Calculated properties

trigonal niobium subnitride (Nb2N) (space group P-31m, trigonal), O_i, P_O2 = 1 bar, solid solution only, compounds not considered
functional: RPBE on rescaled r2SCAN geometries
remark: not checked against measurements; beyond the dilute limit, so only a formal value
log10 of the equilibrium concentration of dissolved O in atoms per host atom at 100 °C: 19.6
log10 of the equilibrium concentration of dissolved O in atoms per host atom at 400 °C: 8.5
log10 of the equilibrium concentration of dissolved O in atoms per host atom at 800 °C: 3.4